Calculated properties

When Ca(Zr)-Si(Zr) in monoclinic zirconium(IV) oxide is calculated with r2SCAN (remark: the host may rearrange around Ca_Zr–Si_Zr(0)), the (2-/0) charge transition level above the VBM is 0.80 eV.
We ran r2SCAN on the (001) surface of ScAsSe (#62) (Sc termination above Se, from the bulk band edges) and found that its ionization potential (IP) is 5.10 eV.
When the (011) surface of Rh₃Si₄ (#62) (Si termination above RhSi) is calculated with r2SCAN, the surface energy per unit area is 1.52 J/m^2.
We ran r2SCAN with HSE06 band edges on v(Ba) in BaSi₆ON₈ (#44) (under the most favorable growth conditions for the defect) and found that its E_f(q = -1, EF = E_VBM) is 6.28 eV and its E_f(q = -2, EF = E_VBM) is 7.97 eV.